Compound	Space group	Case	Functional	Remark	Result
gas-phase oxidative addition of HCl to PtCl2(CO) to form PtHCl3(CO)	-	-	transition-state theory with Eckart tunneling on CCSD(T)//ωB97X-D3(BJ)	the same calculation in ωB97M-V missed its lab check on rates; may be far slower at low pressure; its basis overbinds saddles with such heavy atoms, so the barrier is probably too low	decadic logarithm of the reaction rate constant in cm³ per molecule per second at 100 °C in the high-pressure limit -14.5; decadic logarithm of the reaction rate constant in cm³ per molecule per second at 200 °C in the high-pressure limit -14.2; decadic logarithm of the reaction rate constant in cm³ per molecule per second at 300 °C in the high-pressure limit -14.0; decadic logarithm of the reaction rate constant in cm³ per molecule per second at 400 °C in the high-pressure limit -13.8
Hf0.5Zr0.5O2 with the monoclinic P21/c structure, Mg acceptors on 6.25% of the cation sublattice, O-site vacancies (3.12%) providing charge compensation	-	Hf15Zr15Mg2O62 SQS supercell, one configuration, matched to the polar phase's (001) plane at +2% biaxial strain, own lowest-energy orientation	r2SCAN	not checked against measurements	shortest pseudocubic lattice parameter 5.137 Å; middle pseudocubic lattice parameter 5.157 Å; max(apc, bpc, cpc) 5.341 Å
F atom adsorbed on the surface of a freestanding 1T-PtS2 monolayer	-	-	r²SCAN+rVV10	not checked against measurements	defect formation energy in the neutral charge state, with the chemical potential set by F2 gas -0.94 eV
gaseous CrH	-	name: chromium monohydride	ωB97M-V//ωB97X-D3(BJ)	a ground state's spin is unsure; spin-contaminated	energy of the relaxed anion relative to the anion at the neutral geometry -0.01 eV
isolated system of one neutral helium atom and one neutral copper atom	-	lowest-energy state found, separate α and β spatial orbitals	scalar-relativistic r²SCAN	-	net number of unpaired electrons at 0.05 Å 1; net number of unpaired electrons at 0.07 Å 1; net number of unpaired electrons at 0.1 Å 1; net number of unpaired electrons at 0.125 Å 1; net number of unpaired electrons at 0.15 Å 1; net number of unpaired electrons at 0.2 Å 1
I adatoms on the Si-terminated (011) surface of MnP-type RhSi (axes b < a < c)	-	surface cell area 1.58 nm²	rev-vdW-DF2	not checked against measurements; lies above a mixture of thinner and denser layers in rev-vdW-DF2	integral formation energy per adsorbate at 8.2 nm⁻², referred to gaseous I2 -1.19 eV; integral formation energy per adsorbate at 8.8 nm⁻², referred to gaseous I2 -1.12 eV
Al-terminated θ-CuAl2(110) roughened by 0.25 monolayer of its own atoms on random lattice sites	-	mean of 2 samples, cut with its top layer 1.35 Å above the next (Al) layer, termination variant 1, 163 Å² surface cell	r2SCAN	not checked against measurements	fraction of reflected electrons with conserved in-plane wavevector 0.38; share of reflected electrons that change band 0.45
ditantalum silicide	I4/mcm, tetragonal	C in an interstitial position (C_i)	r²SCAN + defect scattering theory	not checked against measurements; spin-orbit coupling would change it	orientationally averaged specific residual resistivity (dilute limit) 36.3 μΩ cm per at.%; a-axis residual resistivity per atomic percent in the dilute limit 42.1 μΩ cm per at.%; c-axis residual resistivity per atomic percent in the dilute limit 24.7 μΩ cm per at.%